Simulation summary

With AM05, we obtain for Ba$_{2}$Sb$_{2}$O$_{7}$ (space group #63) (remark: doubtful: it includes the strain energy of another functional's geometry) a formation energy per atom of -1.88 eV/atom. Calculations on the (110) surface of LaYAl2 (space group P4/mmm) (20.6 Å film) with r2SCAN yield a surface energy σ of 1.02 J/m2.